First-principles data

| crystal | system | functional | remark | ΔE_diss(0 K) [eV] |
|---|---|---|---|---|
| MoHF⁺ + H dissociation channel of the isolated, rearranged MoH2F⁺ ion | - | ωB97M-V//ωB97X-D3(BJ) | not checked against measurements | 2.90 |
| gas-phase dissociation dmp⁻ → CH2NMe2⁻ + C2H4 | parent molecule: 3-dimethylaminopropyl radical | ωB97M-V//ωB97X-D3(BJ) | not checked against measurements | 0.96 |
| gas-phase dissociation SiH2(NEt2)⁻ → SiH(NEt2) + H⁻ | - | ωB97M-V//ωB97X-D3(BJ) | not checked against measurements | 2.45 |
| MoO2Cl⁺ + Cl dissociation pathway of isolated MoO2Cl2⁺ | - | ωB97M-V//ωB97X-D3(BJ) | not checked against measurements | 1.87 |
| anion fragmentation (Mg(SiH3)Cl⁻ → MgCl + SiH3⁻, gas phase) | - | ωB97M-V//ωB97X-D3(BJ) | not checked against measurements | 1.92 |
| the gas-phase dissociation MoCp(OH)⁻ → MoCp⁻ + OH | - | ωB97M-V//ωB97X-D3(BJ) | not checked against measurements | 4.72 |
| dissociation of gaseous WCl2Br2⁺ into WClBr2 and Cl⁺ | - | ωB97M-V//ωB97X-D3(BJ) | not checked against measurements | 8.71 |
| the gas-phase dissociation InH2(OSiMe3)⁺ → InH(OSiMe3) + H⁺ | - | ωB97M-V//ωB97X-D3(BJ) | not checked against measurements | 7.78 |
| gas-phase dissociation SiMe2(OSiH3)⁺ → SiMe(OSiH3) + CH3⁺ | - | ωB97M-V//ωB97X-D3(BJ) | not checked against measurements | 5.99 |
| breakup of the free negative ion Si(CF3)Cl3⁻ into Si(CF3)Cl2 and Cl⁻ fragments | - | ωB97M-V//ωB97X-D3(BJ) | not checked against measurements | 2.07 |
| breakup of the free negative ion IrHF⁻ into IrH and F⁻ fragments | - | ωB97M-V//ωB97X-D3(BJ) | not checked against measurements | 3.23 |
| anion fragmentation (TaF4(OH)⁻ → TaF4 + OH⁻, gas phase) | - | ωB97M-V//ωB97X-D3(BJ) | not checked against measurements | 4.23 |
| the gas-phase dissociation Hf(CH2tBu)Cl3⁻ → Hf(CH2tBu)Cl2 + Cl⁻ | - | ωB97M-V//ωB97X-D3(BJ) | not checked against measurements | 2.63 |
| O2CH neutral loss (Ni(O2CH)2⁻ → Ni(O2CH)⁻, gas phase) | - | ωB97M-V//ωB97X-D3(BJ) | not checked against measurements; a ground state's spin is unsure | 5.33 |
| the gas-phase dissociation ZrCl2(OtBu)⁺ → ZrCl(OtBu) + Cl⁺ | - | ωB97M-V//ωB97X-D3(BJ) | not checked against measurements; a ground state's spin is unsure | 11.47 |
| the gas-phase dissociation HfMeF⁻ → HfMe⁻ + F | - | ωB97M-V//ωB97X-D3(BJ) | not checked against measurements | 7.34 |
| Mo(CO)2(NO)⁺ → Mo(CO)(NO)⁺ + CO (gas phase) | - | ωB97M-V//ωB97X-D3(BJ) | not checked against measurements; unsure, as CCSD(T) disagrees; spin-contaminated | 1.83 |
| Rh(CO)3⁺ → Rh(CO)2⁺ + CO (gas phase) | - | ωB97M-V//ωB97X-D3(BJ) | not checked against measurements; a ground state's spin is unsure | 1.64 |
| the gas-phase dissociation InH(OH2)⁻ (in loosely held pieces) → InH⁻ + H2O | - | ωB97M-V//ωB97X-D3(BJ) | not checked against measurements | 0.41 |
| the gas-phase dissociation InMe2(OiPr)⁻ → InMe2⁻ + OiPr | - | ωB97M-V//ωB97X-D3(BJ) | not checked against measurements | 2.75 |
| gas-phase dissociation Co(MeCp)(CO)⁺ → Co(CO) + MeCp⁺ | - | ωB97M-V//ωB97X-D3(BJ) | not checked against measurements; a ground state's spin is unsure; spin-contaminated | 4.68 |
| SiH3 neutral loss (TeH(SiH3)⁻ → TeH⁻, gas phase) | - | ωB97M-V//ωB97X-D3(BJ) | not checked against measurements | 0.72 |
| the gas-phase dissociation CrO2(NH2)2⁻ → CrO(NH2)2⁻ + O | - | ωB97M-V//ωB97X-D3(BJ) | not checked against measurements; unsure, as CCSD(T) disagrees; the double hybrid and the other functionals disagree | 5.21 |
| gas-phase dissociation InMe2(tBu)⁺ → InMe2 + tBu⁺ | - | ωB97M-V//ωB97X-D3(BJ) | not checked against measurements | 1.79 |
| gas-phase dissociation ZrCl2(OMe)⁻ → ZrCl2⁻ + OCH3 | - | ωB97M-V//ωB97X-D3(BJ) | not checked against measurements | 4.62 |
| dissociation of gaseous GaHCl2⁺ into GaHCl and Cl⁺ | - | ωB97M-V//ωB97X-D3(BJ) | not checked against measurements | 6.40 |
| the gas-phase dissociation ScHEt2⁺ → ScHEt + C2H5⁺ | - | ωB97M-V//ωB97X-D3(BJ) | not checked against measurements | 3.27 |
| anion bond dissociation (CrS⁻ → S + Cr⁻, gas phase) | - | ωB97M-V//ωB97X-D3(BJ) | not checked against measurements | 4.20 |
| O atom loss from gas-phase BiOCl⁻ to give BiCl⁻ | - | ωB97M-V//ωB97X-D3(BJ) | not checked against measurements | 3.67 |
| the gas-phase dissociation Rh(MeCp)2⁻ → Rh(MeCp) + MeCp⁻ | - | ωB97M-V//ωB97X-D3(BJ) | not checked against measurements; a ground state's spin is unsure | 2.33 |
| F atom loss from gas-phase InF(NH2)2⁻ to give In(NH2)2⁻ | - | ωB97M-V//ωB97X-D3(BJ) | not checked against measurements | 4.08 |
| gas-phase dissociation AlMe2(SiCl3)⁻ → AlMe(SiCl3)⁻ + CH3 | - | ωB97M-V//ωB97X-D3(BJ) | not checked against measurements | 2.33 |